formula & case & theory & remark & result \\
\hline
OH-terminated SiO$_{2}$(101) (α-cristobalite, single silanols, 4.9 OH nm⁻²) & etch step (*NH)Si(CH3)3 + H2O(g) → *NH2 + Si(CH3)3(OH)(g) (H2O breaking the last Si-N back bond), simulation cell of 1.63 nm² & HSE06-D3(BJ)//r²SCAN+rVV10 with a ωB97M-V cluster correction & not checked against measurements & E$_{ads}$ of the reactant (negative if bound) -0.66 eV; relative energy of the separated products (separated reactants = 0) 0.13 eV; final-state energy relative to the separated reactants (products still adsorbed) -0.55 eV \\
diamond(111) surface with a full monolayer of H, one per top C atom & etch step (*C)3CH + H(g) → (*C)2CH2 + *C• (H• breaking the C-C back bond), simulation cell of 0.88 nm² & RPBE//r²SCAN+rVV10 & not checked against measurements & E$_{ads}$ of the reactant (negative if bound) 0.07 eV; energy of the product state with respect to the non-interacting reactants 1.77 eV \\
clean AlN(10$\bar{1}$0) surface & reaction B(C2H5)3(g) → B(C2H5)2* + C2H5* (dissociative adsorption; B(C2H5)2 goes to the N atom and C2H5 to the Al atom) at two top atoms that face each other across a trough (bare Al and bare N), in-plane supercell area of 1.23 nm² & RPBE//r²SCAN+rVV10 & not checked against measurements & E$_{ads}$ before reaction (negative = bound) 0.13 eV; ΔE from reactants at infinite separation to product 0.05 eV \\
clean (001) facet of m-HfO$_{2}$ & etch step SF6(g) → 2 F (each on 2 Hf) + SF4 (on 1 O), with the surface's O-Hf formed, and Hf-O parted (SF6 breaking its S-F bond), surface area of 1.06 nm² per cell & r²SCAN+rVV10 & not checked against measurements; the surface is metastable, as it has a lower form & reactant adsorption energy before reaction (negative means binding) -0.45 eV; reaction energy ΔE$_{r}$ from the isolated reactants to the product -3.66 eV \\